A neutral O_i center in HfNiZn11 (P-1, no. 2) (26 atoms per supercell) was studied in DFT-PBEsol, where its density of states within about 0.4 eV of the Fermi level equals 0.301 states/eV per atom.
Ag6Cu (11-20) (R-3, no. 148) (3.7-Å-thick slab) was studied in MACE-MPA-0 (machine-learned potential), where its surface energy equals 0.9 J/m².
Within HSEsol, IrSn4 (P4/nbm, no. 125) is found to have a density of states within about 0.2 eV of the Fermi level of 0.272 states/eV per atom.
Within DFT-r2SCAN, Ta4C2SbAs (11-20) (P-6m2, no. 187) (6.6-Å-thick slab) is found to have a work function of 4.3 eV.
Within DFT-HSE06, Sc2InN3 (010) (Pmmn, no. 59) (9.1-Å-thick slab) is found to have a calculated band gap of 2.2 eV.
MoRuIrO6 (11-20) (P3m1, no. 156) (6.9-Å-thick slab) was studied in r2SCAN+rVV10 (remark: doubtful: it includes the strain energy of another functional's geometry), where its surface energy equals 1.8 J/m².
Within DFT-r2SCAN, a Fe_Co center in ZrTaCoSi2 (I-4m2, no. 119) (site fraction 1/5) is found to have a density of states within about 0.4 eV of the Fermi level of 0.546 states/eV per atom, a spin polarisation near the Fermi level of 4.09 %, a net spin moment of the cell of 10.73 μB and a largest spin moment on one atom of 2.564 μB.
Within DFT-HSE06, a Pb_Tl center (6-fold site) in Cs2Tl3Br5 (C2/m, no. 12) (site fraction 1/9) (remark: doubtful: it includes the strain energy of another functional's geometry) is found to have a substitution energy of 1.9 eV.